Compound, Symmetry, Method, Computed energy band gap [eV]
orthorhombic LuAc2SbO7, Imma, r2SCAN, 2.9
K2TlCuCl5, P4/mmm, r²SCAN+rVV10, 0.0